When Au2Mn (space group I4/mmm, #139) is calculated with GGA-PBEsol, the formation energy per atom is -0.08 eV atom⁻¹.

When AgCu7 (space group P-6m2, #187) is calculated with PET-OMat-S (machine-learned potential), the formation energy per atom is 0.27 eV atom⁻¹.